compound  symmetry  theory  vL (polycrystal) [km s⁻¹]  vt (polycrystal) [km s⁻¹]  Debye temperature (TD) derived from the elastic tensor [K]
TlCuO  P21/c  r2SCAN+U, from the elastic constants  2.08  0.93  112
GaAl3As4  P-43m  r2SCAN, from the elastic constants  5.76  3.33  385
Li2Ca8O9  R-3m  r2SCAN, from the elastic constants  8.24  4.98  698
MgTe2  Pnnm  r2SCAN, from the elastic constants  3.63  1.98  206
Ga2AlN3  P3m1  r2SCAN, from the elastic constants  8.30  4.76  695
Tl2VO3  P21/m  r2SCAN+U, from the elastic constants  2.74  1.39  168
K6NaCaSc(CN2)6  R3m  r2SCAN, from the elastic constants  5.41  2.51  328
CaFeN  P4/mmm  r2SCAN, from the elastic constants  6.74  3.96  495
Ba3Ni2O6  R-3c  r2SCAN+U, from the elastic constants  5.34  2.82  381
K4ZnMnV4O14  P-4  r2SCAN+U, from the elastic constants  4.72  2.49  320
Ni5O8  P2/m  r2SCAN+U, from the elastic constants  5.48  3.32  455
HfSnO4  Cmmm  r2SCAN, from the elastic constants  6.62  3.58  502
LiZnGaGeP2S2  P-4  r2SCAN, from the elastic constants  5.55  3.16  382
YNbN2  P63/mmc  r2SCAN, from the elastic constants  8.10  4.83  692
RaPbF6  R-3  r2SCAN, from the elastic constants  3.09  1.76  227
CsRbInSb2  Pnma  r2SCAN+rVV10, from the elastic constants  2.22  1.17  111